Calculated properties

aluminium nitride, substitutional ruthenium on the aluminum site, charge -2, spin 3/2, about C3v symmetry, nucleus: Al with 4 N at 1.81 to 1.92 Å, 3.1 Å from the atom with the most spin, mean of 6 alike / PBEsol on HSE06 geometries (remark: the isotropic part lacks core polarization) / isotropic ²⁷Al hyperfine coupling a 0.11 MHz / axial ²⁷Al hyperfine coupling b (A∥ = a + 2b) 0.59 MHz
theta-aluminium oxide (C2/m, monoclinic), fluorine–hydrogen complex (F(O)–H(i)), charge -1, spin 1/2, on the O site with 3 Al at a mean 1.83 Å, about C1 symmetry, nucleus: Al with 4 O at 1.78 to 1.83 Å, 2.61 Å from the atom with the most spin / HSE (remark: this charge is never the stable one; the isotropic part lacks core polarization) / isotropic ²⁷Al hyperfine coupling a 183 MHz / axial ²⁷Al hyperfine coupling b (A∥ = a + 2b) 14.9 MHz